We ran HSE06-D3(BJ)//r2SCAN+rVV10 on the etch step (*O)2(*SiF)SiF + F2(g) → (*O)2SiF2 + *SiF2 (F2 breaking the Si-Si dimer bond; O inserted in two of its back bonds) on (2×1)-reconstructed Si(100) surface with each dimer atom capped by a single F (simulation cell of 1.18 nm²) (remark: its k-points omit Γ, so the gap may be too wide) and found that its theoretical gap of the thin slab with its surface states (before the step) is 2.03 eV, its highest occupied level of the slab (before the step, relative to vacuum) is -7.16 eV, its lowest unoccupied level of the slab (before the step, relative to vacuum) is -5.14 eV, its theoretical gap of the thin slab with its surface states (after the step, with any gaseous product gone) is 2.04 eV, its highest occupied level of the slab (after the step, with any gaseous product gone, relative to vacuum) is -7.16 eV and its lowest unoccupied level of the slab (after the step, with any gaseous product gone, relative to vacuum) is -5.12 eV.
When the etch step (*O)2Si(CH3)2 + HF(g) + NH3(g) → (*O)SiF(CH3)2 + *OH + NH3(g) (HF breaking the Si-O back bond, with NH3 as the proton's relay) on amorphous SiO₂ surface bearing 4.1 Si-CH₃ groups per square nanometer (Si center, neighbors before reaction O (1.64 Å), O (1.65 Å), C (1.84 Å) and C (1.85 Å), scission of the 1.64 Å bond, 1.45 nm² cell) is calculated with HSE06-D3(BJ)//r2SCAN+rVV10 (remark: may include the release of crowding strain; one patch of a glass that a learned potential made; one site of one small amorphous model), the theoretical gap of the thin slab with its surface states (after the step, with any gaseous product gone) is 7.27 eV, the highest occupied level of the slab (after the step, with any gaseous product gone, relative to vacuum) is -8.16 eV and the lowest unoccupied level of the slab (after the step, with any gaseous product gone, relative to vacuum) is -0.88 eV.